DFT results

tetragonal ordered YNi2Sn0.5Ge1.5 [P-4m2], neutral Ge on the Ni site (site 2 of 3), relative to the pure elements, supercell of 30 atoms
functional: rVV10
remark: doubtful: it includes the strain energy of another functional's geometry
energy of formation: 1.4 eV

rhombohedral Al4 Co1 Ni2 (0001) [R-3m], film thickness 12.9 Å
functional: r²SCAN+rVV10
density of electronic states g(E) within roughly 0.2 eV on either side of the Fermi level: 0.162 states/eV per atom

rhombohedral B1 Cl2 Cs1 O3 Zn2 [R32]
functional: DFT-HSE06
calculated band-gap energy: 5.6 eV

hexagonal Cu1 Mg1 P1 [P6_3mc]
functional: DFT-PBEsol
ΔE_f: -0.4 eV atom⁻¹

triclinic Ge14 Sb2 Se19 [P1], pair arrangement: intermediate
functional: r²SCAN+rVV10
density of electronic states g(E) within roughly 0.4 eV on either side of the Fermi level: 0.320 states/eV per atom

Cs2ThI6 [P-3m1], (0001) surface, 13.7 Å film
functional: r²SCAN+D4
E_vac − E_VBM: 6.1 eV

monoclinic ordered Bi2Se0.5Te2.5 [C2/m]
functional: DFT-PBEsol
remark: without LO-TO splitting
highest optical phonon frequency at Γ: 139 cm-1

orthorhombic Li1 O1 (110) [Pnma], film thickness 7.9 Å
functional: DFT-HSE06
surface formation energy: 0.8 J m⁻²

orthorhombic Fe4 Ni3 Rh1 [Pmma], neutral Rh on the Ni site (site 3 of 3), 32-atom supercell
functional: DFT-r2SCAN
remark: doubtful: the cells may differ in a second way, such as a distortion that only some of them made, so their differences needn't come from the stated change
average displacement of first-nearest-neighbor atoms away from the defect site: 0.049 angstrom
maximum atomic displacement in the host lattice: 0.189 angstrom

monoclinic Ge2 Si1 Sn3 [Cm]
functional: DFT-r2SCAN
smallest separation between two non-hydrogen atoms: 2.407 angstrom

delafossite CuInO2 [R-3m], As replacing O, substituted fraction x = 1/14
functional: MACE-MPA-0 (machine-learned potential)
substitution energy: 4.6 eV

K2PtSb2 [Cmcm], (100) surface, 13.8 Å film
functional: DFT (LDA)
remark: doubtful: it includes the strain energy of another functional's geometry
surface formation energy: 0.3 J m⁻²

trigonal Ge1 In1 O3 (10-10) [P-31m], film thickness 18.5 Å
functional: DFT-PBEsol
E_vac − E_VBM: 5.7 eV

KInS [Cmcm]
functional: DFT-HSE06
calculated E_gap (HOMO-LUMO): 0.190 eV

Ba1 Pd1 Rh1 Sb2, thin (100)-oriented layer, thickness t ≈ 9 Å (ordered-cell indices), Ir substitution at the outermost Rh sites
functional: DFT-PBEsol
density of electronic states g(E) within roughly 0.2 eV on either side of the Fermi level: 0.686 states/eV per atom

tetragonal Ni1 V1 [P4/nmm], neutral Ni on the vanadium site, 32-atom supercell, Ni-rich conditions
functional: PET-OMat-S (machine-learned potential)
energy of formation: 0.4 eV

orthorhombic Ba1 S3 (100) [Aea2], film thickness 10.3 Å
functional: DFT-PBEsol
CBM depth below vacuum: 3.3 eV

tetragonal Al1 I4 Na1 [I-4]
functional: MS1
electron effective mass: 0.51 m_e

monoclinic Al2 Cu1 Pt2 Ti1 (110) [P2/m], film thickness 11.3 Å
functional: DFT-HSE06
density of electronic states g(E) within roughly 0.2 eV on either side of the Fermi level: 0.329 states/eV per atom

monoclinic Co2 Sc3 Si4 (010) [C2/m], film thickness 3.9 Å
functional: DFT-HSE06
calculated band-gap energy: 0.0 eV

monoclinic ordered Sr2Mg0.5Zn0.5As2 [Cm]
functional: MACE-MPA-0+D3(BJ) (machine-learned potential)
ΔE_f: -1.0 eV atom⁻¹

rhombohedral O1 Y3 Zr1 [R-3m], W replacing Zr, substituted fraction x = 1/7
functional: DFT-r2SCAN
density of electronic states g(E) within roughly 0.4 eV on either side of the Fermi level: 1.082 states/eV per atom

Y2Sc3In2N7 [R3m], As substituting for N (site 3 of 7), 1 in 21
functional: DFT-r2SCAN
a: 3.351 angstrom
lattice constant c: 56.44 angstrom
average of the 6 shortest interatomic distances from the doping site: 2.579 angstrom
relative change in mean atomic volume: 3.323 %

orthorhombic In1 S1 [Pnnm], Ga replacing In, substituted fraction x = 1/16
functional: DFT-r2SCAN
a: 4.719 angstrom
unit-cell parameter b: 10.60 angstrom
lattice constant c: 3.942 angstrom
average of the 4 shortest interatomic distances from the doping site: 2.445 angstrom
relative change in mean atomic volume: -0.690 %

Ti8C2N [C2/m], (001) surface, 13.4 Å film
functional: DFT-PBEsol
workfunction: 4.3 eV

monoclinic Ag7 Pt5 [Pm], neutral Pt vacancy defect (site 1 of 5), 36-atom supercell, Ag-rich conditions
functional: PET-OMat-S (machine-learned potential)
energy of formation: 1.4 eV

tetragonal Au1 Pd5 Sr8 [I-4]
functional: DFT (LDA)
density of electronic states g(E) within roughly 0.4 eV on either side of the Fermi level: 0.440 states/eV per atom

tetragonal Cd1 Zr1 (110) [P4/nmm], film thickness 4.3 Å
functional: DFT-HSE06
workfunction: 3.6 eV

tetragonal Ag1 Zr4 (001) [I4/mmm], film thickness 10.6 Å
functional: MS-PBEl
remark: doubtful: it includes the strain energy of another functional's geometry
surface formation energy: 1.4 J m⁻²

fluorite-type CoSi2 [Fm-3m], Sn substituting for Co, 1 in 8
functional: r²SCAN+rVV10
density of electronic states g(E) within roughly 0.4 eV on either side of the Fermi level: 0.199 states/eV per atom

orthorhombic Ca1 Cu1 O2 [Cmmm], neutral Ca vacancy defect, 32-atom supercell
functional: DFT-PBEsol
density of electronic states g(E) within roughly 0.4 eV on either side of the Fermi level: 0.628 states/eV per atom

rhombohedral Cr3 Ga1 Mg2 S8 [R-3m], neutral Mg vacancy defect, 28-atom supercell
functional: DFT-HSE06
remark: not the ground state
calculated maximum bandgap in the neighbourhood of the Fermi energy: 0.851 eV
calculated E_gap (HOMO-LUMO): 0.174 eV
total spin magnetic moment of the cell: 16 μB
maximum site-projected spin moment: 3.058 μB